Simulation summary

crystal  symmetry  method  remark  excess enthalpy over a mechanical mixture of Amm2 Pd₄Ni₂Ge₃ and Amm2 Pd₄Ni₂Sn₃ [meV/atom]
Pd4Ni2SnGe2  Pm  DFT (r2SCAN)  doubtful: the cell and its end members may not have kept one structure  -12.25